Calculated properties

1. ordered Hf0.25Ti0.75O2 (space group P-42m, No. 111): DFT (PBEsol) lowest optical phonon at the zone centre (negative if imaginary) -139.4 cm⁻¹, mean electronic relative permittivity 7.175, long-wavelength refractive index (mean over directions) 2.679, birefringence (extraordinary less ordinary index) -0.316
2. Sb4N3F3 (space group C2/m): SevenNet-0 (machine-learned potential) lowest optical phonon at the zone centre (negative if imaginary) -220.4 cm⁻¹
3. moly disulfide, 2D form: DFT (PBE) lowest optical phonon at the zone centre (negative if imaginary) 276.5 cm⁻¹
4. Au2GeP2 (space group Cmcm, No. 63): r2SCAN meta-GGA lowest optical phonon at the zone centre (negative if imaginary) -54.95 cm⁻¹
5. Sr2ZnN2 (space group I4/mmm, No. 139), (001) in-plane biaxial strain of -1%: PET-MAD-S 1.6 (machine-learned potential) lowest optical phonon at the zone centre (negative if imaginary) 118.0 cm⁻¹
6. beta-NaFeO2-type magnesium silicon nitride, uniaxial strain ε = +2.4% along [010]: DFT (PBEsol) lowest optical phonon at the zone centre (negative if imaginary) 212.9 cm⁻¹
7. ordered W0.5Mo0.5N (space group Pmm2, No. 25): MACE-MPA-0 (machine-learned potential) lowest optical phonon at the zone centre (negative if imaginary) 152.2 cm⁻¹
8. IrRu3 (space group Pm-3m, No. 221): PET-OMat-S (machine-learned potential) lowest optical phonon at the zone centre (negative if imaginary) 119.0 cm⁻¹
9. spinel Y2CdS4, (001) in-plane biaxial strain of +3%: DFT (PBEsol) lowest optical phonon at the zone centre (negative if imaginary) 50.85 cm⁻¹
10. Au2Pb (space group Fd-3m, No. 227), (110) in-plane biaxial strain of +1.2%: EAM (force field) lowest optical phonon at the zone centre (negative if imaginary) 43.73 cm⁻¹
11. BaGa2H2 (space group P-3m1, No. 164), uniaxial strain ε = -3% along [0001]: DFT (PBEsol) lowest optical phonon at the zone centre (negative if imaginary) 108.0 cm⁻¹
12. CoNiTe2 (space group P-3m1, No. 164), at 5 GPa: CHGNet 0.3.0 (machine-learned potential) lowest optical phonon at the zone centre (negative if imaginary) -74.89 cm⁻¹
13. SrTi2SnO6 (space group R32, No. 155): SevenNet-l3i5 (machine-learned potential) lowest optical phonon at the zone centre (negative if imaginary) -170.1 cm⁻¹
14. ordered Ta0.5Nb0.5P (space group P-6m2, No. 187): DFT (PBE) lowest optical phonon at the zone centre (negative if imaginary) 182.8 cm⁻¹
15. BAl3Sb2As2 (space group Amm2): MACE-MPA-0 (machine-learned potential) lowest optical phonon at the zone centre (negative if imaginary) 44.46 cm⁻¹
16. wurtzite Si0.5Ge0.5, uniaxial strain ε = +2% along [1-100]: Tersoff (force field) lowest optical phonon at the zone centre (negative if imaginary) 123.4 cm⁻¹
17. TaNbSe5 (space group Pmm2, No. 25): MACE-MPA-0 (machine-learned potential) lowest optical phonon at the zone centre (negative if imaginary) -60.31 cm⁻¹
18. Cd2PI (space group R3m, No. 160), (0001) in-plane biaxial strain of +1.5%: PBE+D3(BJ) lowest optical phonon at the zone centre (negative if imaginary) 34.06 cm⁻¹
19. ZrPtP2Cl2 (space group P2/m, No. 10): MACE-MPA-0 (machine-learned potential) lowest optical phonon at the zone centre (negative if imaginary) -160.3 cm⁻¹
20. RuCoAl2 (space group P4/mmm, No. 123), (001) in-plane biaxial strain of -2.4%: SevenNet-l3i5 (machine-learned potential) lowest optical phonon at the zone centre (negative if imaginary) 144.3 cm⁻¹
21. ordered BaAgP0.5Sb0.5 (space group P-6m2, No. 187): DFT (PBEsol) lowest optical phonon at the zone centre (negative if imaginary) 54.97 cm⁻¹
22. CrW2CN2 (space group Imm2): MACE-MPA-0 (machine-learned potential) (remark: not the ground state) lowest optical phonon at the zone centre (negative if imaginary) -214.2 cm⁻¹
23. γ-gallium monoselenide (space group R3m, No. 160), (0001) in-plane biaxial strain of -0.75%: MACE-MPA-0+D3(BJ) (machine-learned potential) lowest optical phonon at the zone centre (negative if imaginary) 58.29 cm⁻¹
24. TaSi (space group P63/mmc, No. 194), at 1.5 GPa: MACE-MPA-0 (machine-learned potential) lowest optical phonon at the zone centre (negative if imaginary) 30.83 cm⁻¹
25. Co2PtNiSi4 (space group Pm, No. 6): GFN1-xTB (tight binding) (remark: doubtful: it relaxed to a cell whose proportions differ from the given one's by over 8%) lowest optical phonon at the zone centre (negative if imaginary) 84.91 cm⁻¹
26. PtPd2NiGe4 (space group Pm): PET-OMat-S (machine-learned potential) lowest optical phonon at the zone centre (negative if imaginary) 78.74 cm⁻¹
27. HgCdSeTe (space group R3m): DFT (PBEsol) lowest optical phonon at the zone centre (negative if imaginary) 24.85 cm⁻¹
28. Hf2Si2SO7 (space group Cm, No. 8): MACE-MPA-0 (machine-learned potential) lowest optical phonon at the zone centre (negative if imaginary) 61.25 cm⁻¹
29. CuGa5S8 (space group P-42m): PET-OMat-S+D3(BJ) (machine-learned potential) lowest optical phonon at the zone centre (negative if imaginary) 73.78 cm⁻¹
30. L10 NiFe (space group P4/mmm, No. 123), under +1.8% shear between [110] and [001]: EAM (force field) lowest optical phonon at the zone centre (negative if imaginary) 364.1 cm⁻¹
31. B2 ScAl (space group Pm-3m, No. 221), (001) in-plane biaxial strain of -1%: optB88-vdW lowest optical phonon at the zone centre (negative if imaginary) 266.5 cm⁻¹
32. ordered Hf0.25Zr0.25Ti0.5O2 (space group Cmm2, No. 35), uniaxial strain ε = +0.5% along [100]: r2SCAN meta-GGA lowest optical phonon at the zone centre (negative if imaginary) 17.42 cm⁻¹